DFT results

With r²SCAN+rVV10, we obtain for a parallel bilayer of GaSe-type GaTe midway between AbbA BccB and AbbA CaaC stacking (atomic planes listed from the bottom, A/B/C for anions and a/b/c for cations) (remark: not checked against measurements) an energy relative to AbbA BccB stacking of 17.73 meV per unit cell and an interlayer spacing between the facing atomic planes of 3.692 Å.